Task: estimate the RPBE ΔSCF on r2SCAN+rVV10 geometries result for a surface Ru atom (bonded to 9 Ru, and to C of the adsorbate; level with the adsorbate-free surface's top heavy atom; one of 3 alike) beside intact adsorbed CH3 on bare Ru(0001) (coverage 0.99 per nm²).
Answer: binding energy Eb of the ruthenium 3d5/2 level with respect to the Fermi energy after calibration to one experimental line 279.78 eV and Ru 3d5/2 core-level shift with respect to the substrate line -0.21 eV